Q: What does PET-MAD-S 1.6 (machine-learned potential) give for vanadium niobium nitride (VNb<sub>3</sub>N<sub>4</sub>) (space group R-3m) (under 4 GPa)?
A: The V/N is 10.1 A^3/atom.